amorphous SiO2 with 4.1 OH per 100 Å² of surface, reaction O-H* + MoO2Cl2 → O-MoO2Cl* + HCl at a full inhibitor layer of aniline (bound by aniline + OH* → C6H6N* + H2O; 3.4 per nm²), 1.45 nm² cell, gas at 10 Pa
functional: transition-state theory on optB88-vdW//r2SCAN+rVV10
remark: not checked against measurements; one patch of a glass that a learned potential made; the slab has a lower form; with estimated vibrations
Arrhenius activation energy of the reaction from the adsorbed state (400 °C): 1.76 eV
log10 of the rate constant of the reaction from the adsorbed state in s⁻¹ (400 °C): -0.8
log10 of the reverse rate constant in s⁻¹ (400 °C): 3.4
log10 of the reaction probability per collision (400 °C): -13.1

bare W(110), reaction [C4H10O3P]H* + Hf(NMe2)4 → [C4H10O3P]Hf(NMe2)3* + HNMe2 (Hf(NMe2)4 = tetrakis(dimethylamido)hafnium) at a full inhibitor layer of butylphosphonic acid (bound by BuPO3H2 → PC4H10O3* + ½ H2; 5.4 per nm²), 1.48 nm² cell, gas at 10 Pa
functional: transition-state theory on r2SCAN+rVV10
remark: not checked against measurements; from a constrained structure, not a true saddle; with estimated vibrations
Arrhenius activation energy of the reaction from the adsorbed state (250 °C): 4.77 eV
log10 of the prefactor of the reaction from the adsorbed state in s⁻¹ (250 °C): 8.5
log10 of the rate constant of the reaction from the adsorbed state in s⁻¹ (250 °C): -37.4
log10 of the reaction probability per collision (250 °C): -51.0